formula & symmetry & case & functional & remark & result \\
\hline
amorphous In-Ga-Zn oxide (In:Ga:Zn = 4:1:1) & - & Zn atom (bonded to 4 O; to 5 O without the defect; 3.42 Å from the defect) at interstitial H (charge -1; as a hydroxyl; nearest metals Zn at 2.5 Å, In at 2.8 Å, In at 2.8 Å, Ga at 3.0 Å and Ga at 3.1 Å) & r²SCAN & such values missed their lab check; a learned potential made the glass; it may ionize in a larger cell; metals trap two of the electrons, and in HSE06 such forms are almost never as stable as charge +1 & ⁶⁷Zn C_Q -27.5 MHz; η$_Q$ 0.48 \\
beta-brass (CuZn) & No. 221 & - & r²SCAN & not checked against measurements & A$_{FS}$ (sum of spin-up and spin-down) 42.9 Å⁻²; mean Fermi velocity v$_F$ 14.2 ×10⁵ m/s; electronic density of states at the Fermi energy, N(E$_F$) 0.235 states/(eV atom) \\
an isolated pair of neutral Ni and Sn atoms & - & lowest electronic state found, head-on collision, by centre-of-mass energy & scalar-relativistic Hartree-Fock & not checked against measurements & r$_{min}$ at 1000 eV 0.620 Å; r$_{min}$ at 3000 eV 0.4481 Å \\
W4 cluster on Ti(0001) & - & unreacted with the surface & RPBE & the same calculation in r2SCAN+rVV10 missed its lab check; the slab's magnetism may be an artefact & energy of the heaped or upright form less the flat-lying form 1.51 eV \\
tetragonal zirconium oxide & - & H at an interstitial site & DD-RSH-CAM & this method missed its lab check & upper limit of the stable charge-state range 1 e; q$_{min}$ (lowest stable charge state) -1 e \\
LaF3(0001) & - & reaction La(SCH3)* + 2 F* → La vacancy + LaF2(SCH3)(g) at a top La atom (originally bonded to 9 F), 1.33 nm² cell & r2SCAN+rVV10 & not checked against measurements & E$_{des}$ of the etch product 6.58 eV \\
change from [ReO$_2$Cl$_2$(OH)(H$_2$O)] (distorted octahedron, spin multiplicity 1) to [ReO$_2$Cl$_2$(OH)] (trigonal bipyramid, spin multiplicity 1) in aqueous medium & - & balanced by liquid water & PBE0-D3(BJ)/SMD//B3LYP-D4 with no outer waters & not checked against measurements & standard ΔG at 25 °C 15.9 kJ/mol \\
gaseous Pt(O2CH)2 & - & name: bis(formato)platinum & ωB97M-V//ωB97X-D3(BJ) & - & Pt 5d component of the MO hosting the attached electron after anion rearrangement 80 %; O 2p component of the MO hosting the attached electron after anion rearrangement 17 %; RMS radius of the excess-electron orbital in the rearranged anion 1.4 Å \\
CH$_3$CH$_2$CH$_2$C* dissociation to CH$_3$CH$_2$CHC* + H* on the TiN(100) surface exposing both N and Ti & - & - & harmonic transition-state theory on optB88-vdW//rev-vdW-DF2 & the same calculation in rev-vdW-DF2 missed its lab check on barriers & log10 of the rate constant of the forward reaction in s⁻¹ at 200 °C 4.0; log10 of the rate constant of the forward reaction in s⁻¹ at 300 °C 5.6; log10 of the rate constant of the forward reaction in s⁻¹ at 400 °C 6.6; log₁₀(k_−1/s⁻¹), reverse step, per site with θ = 1 for each reacting adsorbate, T = 300 °C 8.2 \\
MoBr$_2$ on the (110) surface of molybdenum & - & - & rev-vdW-DF2 & - & d$_{min}$(Mo_ads-Mo_surf) 2.45 Å; shortest adsorbate-to-substrate Br–Mo bond distance 2.67 Å; internal Mo-Br bond length of the adsorbate 2.54 Å \\
W$_3$Ni$_2$N & No. 213 & r2SCAN structure & HSE06 + Boltzmann transport with a constant relaxation time & the same calculation in r2SCAN missed its lab check on Hall coefficients for a constant mean free path & ordinary R$_H$ at 295 K (low-field limit, negative if electron-like) 5.24 ×10⁻¹⁰ m³/C \\
gas-phase reaction Al(N(CH3)2)2(iPr-amd) → Al(CH3CH(CH3)NC(CH2)NCH(CH3)CH3)(N(CH3)2) + HN(CH3)2 & - & iPr-amd: N,N'-diisopropylacetamidinate & transition-state theory on ωB97M(2)//PBE0-D3(BJ) with Lindemann falloff & the same calculation in ωB97M-V missed its lab check on main-group rates; the saddle lies below the separated products & base-10 logarithm of the reaction rate constant in s⁻¹ at 300 °C in N$_2$ at 100 Pa -4.3 \\
otherwise clean Si(001)-2×1 & - & reaction CH3* + H* → CH4(g) (recombinative desorption) at the two atoms of one dimer (Si-CH3 and Si-H), 2.36 nm² cell & r2SCAN+rVV10 & not checked against measurements & net reaction energy to the desorbed, separated products 1.89 eV \\
Si$_{52}$N$_{56}$H$_{16}$ supercell representing Si-rich amorphous SiN:H with 13 at% H & - & reaction Si-H + H2O → Si-OH + H2 of one molecule with one Si-H bond, at one 1.48 Å bond picked as typical, with the attacked Si bonded to 1 H, 2 N and 1 Si, and the leaving H to 1 Si, before the molecule comes & r2SCAN+rVV10 & the glass is a bond-switching model & net Bader charge of the silicon atom under attack 2.14 e; q$_{Bader}$(leaving H) -0.65 e \\
amorphous oxide with a metal composition of In:Ga:Zn = 3:1:1 & - & Ga atom (bonded to 4 O; 3.72 Å from the defect) at an O vacancy holding one H (charge +1; as H on metal; the missing O was bonded to 2 In and 2 Zn; nearest metals Zn at 1.8 Å, In at 2.2 Å, Zn at 2.6 Å, In at 3.1 Å and Ga at 3.1 Å) & LAK on r2SCAN geometries & such values missed their lab check; a learned potential made the glass & ⁷¹Ga QCC (C_Q) 25.7 MHz \\
CH$_2$OH adsorbed on NiSi(111) exposing both Ni and Si atoms & - & - & rev-vdW-DF2 & this method missed its lab check & ΔE$_{form}$ with CH$_4$, H$_2$O and H$_2$ gases as the energy reference 0.53 eV \\
gaseous YCl2(SMe) & - & name: dichloro(methanethiolato)yttrium & r2SCAN-D4//ωB97X-D3(BJ) & not checked against measurements & vertical ionization energy 9.21 eV; adiabatic ionization energy (AIE) 8.50 eV; EA_vert 1.27 eV; electron affinity E(optimized neutral) − E(optimized anion) 1.40 eV; anion vertical detachment energy 1.52 eV \\
vacant O site near the boundary between non-crystalline Al$_2$O$_3$ and non-crystalline In$_3$GaZn$_2$O$_8$ & - & 6.7 Å into the amorphous In3GaZn2O8 from interface 2, total charge +1, reaction: H in the O vacancy → the vacancy + H on a nearby anion & r2SCAN + harmonic transition-state theory & one path at one site in one model; only H's modes are counted; no tunnelling; not checked against measurements & factor by which the forward reaction is faster with hydrogen than with deuterium at 125 °C 2.2; factor by which the forward reaction is faster with hydrogen than with deuterium at 400 °C 1.7 \\
niobium disilicide & No. 180 & freestanding 0.84-nm-diameter nanowire oriented along the [2$\bar{1}$$\bar{1}$0] direction, 18 atoms per repeat, as Nb6Si12 & r²SCAN & this method missed its lab check on elements' work functions; partly reconstructed from the ideal cut & electron work function 4.59 eV \\
sapphire (aluminium oxide) & - & Ru at an interstitial site, net spin 1 μB at charge +1 and 2 μB at charge 0 & r²SCAN & the spin is unsure & configuration coordinate displacement ΔQ for the +1/0 transition 1.60 amu^½ Å; ΔR$_{max}$ between charge states +1 and 0 0.14 Å \\
adsorbate-free Ru(0001) & - & surface Ru atom (bonded to H and 9 Ru; level with the adsorbate-free surface's top heavy atom; one of 4 alike) beside reacted SiH3Cl (split into ClSi (on Ru) and 3 × H (on Ru)), coverage 0.99 per nm² & PBEsol ΔSCF on r2SCAN+rVV10 geometries & its lab check passed, but had no case like this; other products may be lower & Ru 3d5/2 XPS peak position on a Fermi-referenced binding-energy scale calibrated with one measured line 279.70 eV; Ru 3d5/2 binding energy shift relative to the substrate peak -0.29 eV \\
two-atom system of uncharged Te and Tl in free space & - & lowest electronic state found, relative to the separate atoms & scalar-relativistic CCSD(T) & not checked against measurements & E$_{int}$ at R = 0.9 Å 579.3 eV; E$_{int}$ at R = 1 Å 367.6 eV; E$_{int}$ at R = 1.1 Å 234.3 eV \\
BiAlO$_3$ perovskite & - & stress-free, space group R3c & r2SCAN+rVV10 & not checked against measurements & average Bi bond length 2.425 Å; smallest nearest-neighbor distance around Bi 2.309 Å; Bi effective coordination number 6.7; greatest distance of any Bi atom from its ideal site 0.46 Å; average Al bond length 1.911 Å; smallest nearest-neighbor distance around Al 1.871 Å \\
BuSH adsorbed on bare RuO2(110) & - & coverage 0.85 per nm², intact & rev-vdW-DF2 & the same calculation in r2SCAN+rVV10 missed its lab check; at best metastable, as a reacted form is lower in r2SCAN+rVV10 & electronic adsorption energy ΔE$_{ads}$, exothermic negative -2.13 eV \\
native copper oxide modeled as Cu$_2$O(100) with 5.6 bridging OH nm⁻² & - & reaction C6H6N* + H2 → aniline + H* at a full inhibitor layer of aniline (bound by aniline + OH* → C6H6N* + H2O; 4.2 per nm²), 1.43 nm² cell & r2SCAN+rVV10 & - & H–N separation at the saddle point for the bond that forms 1.49 Å; H–Cu separation at the saddle point for the bond that forms 1.65 Å; transition-state distance of the cleaved H-H bond 0.91 Å; shorter of the two scissile nitrogen–copper bond distances at the transition state 1.88 Å; longer of the two scissile N–Cu bond lengths in the TS geometry 2.95 Å; minimum possible magnitude of the transition state's imaginary frequency 613 cm-1 \\
gaseous RhH(CO)2 & - & - & ωB97X-D3(BJ) & - & permanent electric dipole moment (μ) 1.56 D \\
reaction W((CH3)3CN)* → W(CH3C(CH2)(CH3)N)* + H* on W(110) & - & - & harmonic transition-state theory on optB88-vdW//rev-vdW-DF2 & the same calculation in rev-vdW-DF2 missed its lab check on barriers; a bond is so stretched that an adsorbate may be little more than its pieces; a ligand is bound by another atom than usual; the barrier may be far too high, as the path may not begin at the reactant's lowest pose & log10 of the rate constant of the forward reaction in s⁻¹ at 200 °C 0.0; log10 of the rate constant of the forward reaction in s⁻¹ at 300 °C 2.2; log10 of the rate constant of the forward reaction in s⁻¹ at 400 °C 3.9 \\
polar Pca2₁ phase of HfO$_2$ with 3.12 cat.% La and 3.12 cat.% Ta & - & stress-free, one quasi-random Hf30LaTaO64 cell & r2SCAN+rVV10 & - & effective coordination number of oxygen 3.4; average bond length of O 2.130 Å \\
(101)-oriented α-cristobalite SiO$_2$ with a single-silanol surface concentration of 4.9 × 10¹⁴ cm⁻² & - & C atom (in a molecule with no bond to the surface; bonded to N and 2 C; C-N 1.36 Å, C-C 1.40 to 1.41 Å) of intact adsorbed benzotriazole, coverage 0.61 per nm² & r2SCAN ΔSCF on r2SCAN+rVV10 geometries & its lab check passed, but had no case like this & carbon 1s ionisation energy referred to the adsorbate-free surface's vacuum level after calibration against a single measured line 291.77 eV \\
amorphous Ga-Zn-O with Ga:Zn = 1:5 & - & O atom (of those within 4 Å) whose 1s level changes most at an O vacancy holding one H (charge -1; with two electrons trapped on metals) & LAK ΔSCF on r2SCAN geometries & not checked against measurements; a learned potential made the glass; some sites may ionize in a larger cell; most sites are probably less stable than at charge +1 & dispersion (1 s.d.) of oxygen 1s core-level shifts among 6 sites 0.40 eV \\
loss of one H atom from adsorbed IrH(CO)$_4$ to the Ir(111) surface, leaving Ir(CO)$_4$* and H* & - & - & RPBE//rev-vdW-DF2 & it probably has a faster way to split; only an estimate, as no saddle converged; a reactant or product has no intact minimum & energy of the activated complex relative to the reactant in the gas phase -1.62 eV \\
H-capped InP(001)-2×2 & - & reaction InCH3(g) + H* → InH(CH3)* (insertion in a surface bond) at a surface P atom, one H on each dimer, 1.39 nm² cell & transition-state theory on r2SCAN+rVV10 & not checked against measurements; a lower path may exist & log rate (base 10, s⁻¹ per free site) with the gas at 1 Torr as the initial state, at 400 °C 3.7; log rate (base 10, s⁻¹ per free site) with the gas at 1 Torr as the initial state, at 550 °C 3.7; log rate (base 10, s⁻¹ per free site) with the gas at 1 Torr as the initial state, at 700 °C 3.6; log k (base 10, s⁻¹) referenced to the adsorbed state, T = 400 °C 8.5; log k (base 10, s⁻¹) referenced to the adsorbed state, T = 550 °C 9.5; log k (base 10, s⁻¹) referenced to the adsorbed state, T = 700 °C 10.1 \\